Simulation summary

formula & symmetry & functional & result \\
\hline
AgFeCr2O8 & P-3m1, no. 164 & r2SCAN + SOC & orbital moments (spins along c, Fe) 0.017 μB; orbital moments (spins along a, Fe) 0.012 μB \\
MoFeNi2 & I4/mmm, no. 139 & r2SCAN + SOC & orbital moments (spins along c, Mo) 0.011 μB; orbital moments (spins along a, Mo) 0.008 μB; orbital moments (spins along a, Fe) 0.045 μB \\
NiRh2Cu & I-4m2, no. 119 & r2SCAN + SOC & orbital moments (spins along [0.22 0 1], Ni) 0.037 μB; orbital moments (spins along b, Ni) 0.026 μB \\
NiPd2Ag & P4/mmm, no. 123 & r2SCAN + SOC & orbital moments (spins along c, Pd) 0.028 μB; orbital moments (spins along a, Pd) 0.028 μB \\
CoRh2Al4 & P4/mmm, no. 123 & r2SCAN + SOC & orbital moments (spins along c, Co) 0.035 μB \\
MnZnSn4 & I4/mcm, no. 140 & r2SCAN + SOC & orbital moments (spins along c, Mn) 0.032 μB; orbital moments (spins along a, Mn) 0.034 μB \\
Cs2MnBr4Cl2 & I4/mmm & r2SCAN + SOC & orbital moments (spins along c, Br) 0.018 μB \\
FeNiPd & I4mm & r2SCAN + SOC & orbital moments (spins along c, Fe) 0.056 μB; orbital moments (spins along c, Pd) 0.027 μB; orbital moments (spins along a, Fe) 0.053 μB; orbital moments (spins along a, Pd) 0.027 μB \\
InCrF3 & P-1, no. 2 & r2SCAN + SOC & orbital moments (spins along [1 0.29 −0.33], Cr) -0.030 μB; orbital moments (spins along [0.46 −0.31 1], Cr) -0.019 μB \\
GdScO3 & R-3c & r2SCAN + SOC & orbital moments (spins along c, Gd) 0.014 μB; orbital moments (spins along a, Gd) 0.015 μB \\
FeZn2Al & I-4m2, no. 119 & r2SCAN + SOC & orbital moments (spins along c, Fe) 0.056 μB; orbital moments (spins along a, Fe) 0.048 μB \\
FePd3Pt4 & I4/mmm, no. 139 & r2SCAN + SOC & orbital moments (spins along c, Fe) 0.077 μB; orbital moments (spins along c, Pt) 0.092 μB; orbital moments (spins along a, Fe) 0.076 μB; orbital moments (spins along a, Pt) 0.127 μB \\
K2NaMnF6 & I4/mmm & r2SCAN + SOC & orbital moments (spins along a, Mn) -0.004 μB \\
Ba2ScRuO6 & Fm-3m, no. 225 & r2SCAN + SOC & orbital moments (spins along c, Ru) -0.014 μB; orbital moments (spins along a, Ru) -0.013 μB \\
Ba2CrSnO6 & I4/mmm, no. 139 & r2SCAN + SOC & orbital moments (spins along [0 0.02 1], Cr) -0.004 μB; orbital moments (spins along [0.01 1 −0.01], Cr) -0.037 μB \\
Y2FeIr3 & R-3m, no. 166 & r2SCAN + SOC & orbital moments (spins along [0.50 1 −0.20], Y) 0.000 μB; orbital moments (spins along a, Y) -0.002 μB \\
MnNiPdAl & I-4m2, no. 119 & r2SCAN + SOC & orbital moments (spins along c, Mn) 0.017 μB; orbital moments (spins along a, Mn) 0.014 μB; orbital moments (spins along a, Pd) 0.015 μB \\
Ni2Rh5Ir2 & P-1, no. 2 & r2SCAN + SOC & orbital moments (spins along [1 −0.35 0.63], Ni) 0.040 μB; orbital moments (spins along [1 −0.35 0.63], Ir) -0.007 μB; orbital moments (spins along [−0.42 1 0.42], Ni) 0.023 μB; orbital moments (spins along [−0.42 1 0.42], Ir) -0.010 μB \\
TiFePt6 & P4/mmm, no. 123 & r2SCAN + SOC & orbital moments (spins along a, Fe) 0.053 μB; orbital moments (spins along c, Fe) 0.052 μB \\
ScMnFe2C & P4/mmm, no. 123 & r2SCAN + SOC & orbital moments (spins along c, Sc) -0.007 μB; orbital moments (spins along c, Mn) 0.004 μB; orbital moments (spins along c, Fe) 0.048 μB; orbital moments (spins along a, Sc) -0.008 μB; orbital moments (spins along a, Mn) 0.010 μB; orbital moments (spins along a, Fe) 0.050 μB \\
MnRh2Ir & I-4m2, no. 119 & r2SCAN + SOC & orbital moments (spins along c, Mn) 0.025 μB; orbital moments (spins along [110], Mn) 0.044 μB \\
Fe6NiGa2 & Immm, no. 71 & r2SCAN + SOC & orbital moments (spins along a, Ga) -0.002 μB; orbital moments (spins along b, Ga) -0.001 μB \\
europium fluorochloride & P4/nmm, no. 129 & r2SCAN + SOC & orbital moments (spins along c, Eu) -0.009 μB; orbital moments (spins along a, Eu) -0.005 μB \\
MnNi7Bi2As2 & I4/mmm, no. 139 & r2SCAN + SOC & orbital moments (spins along c, Mn) 0.017 μB; orbital moments (spins along [110], Mn) 0.015 μB \\
FeNi6Pd & P4/mmm, no. 123 & r2SCAN + SOC & orbital moments (spins along c, Fe) 0.049 μB; orbital moments (spins along a, Fe) 0.052 μB \\
WMn2Pd9 & P4/mmm, no. 123 & r2SCAN + SOC & orbital moments (spins along c, Mn) 0.017 μB; orbital moments (spins along a, Mn) 0.018 μB \\
Ba2NiRh2 & Immm, no. 71 & r2SCAN + SOC & orbital moments (spins along [1 0 0.42], Rh) 0.043 μB; orbital moments (spins along [1 0 −0.47], Rh) 0.042 μB \\
RbCrS2 & R-3m & r2SCAN + SOC & orbital moments (spins along c, Cr) -0.018 μB; orbital moments (spins along a, Cr) -0.017 μB \\
CrFe14Co & Cmmm, no. 65 & r2SCAN + SOC & orbital moments (spins along c, Cr) -0.019 μB; orbital moments (spins along a, Cr) -0.017 μB \\
K2Cu2MnTe4 & C2/m & r2SCAN + SOC & orbital moments (spins along [0.84 0 1], Cu) 0.002 μB; orbital moments (spins along [0.84 0 1], Mn) 0.053 μB; orbital moments (spins along b, Mn) 0.038 μB \\
MnTi2S6 & P-3m1, no. 164 & r2SCAN + SOC & orbital moments (spins along c, Mn) 0.003 μB; orbital moments (spins along a, Mn) 0.003 μB \\
Cr2MnFe & Pmmm, no. 47 & r2SCAN + SOC & orbital moments (spins along c, Mn) 0.014 μB; orbital moments (spins along a, Mn) 0.011 μB \\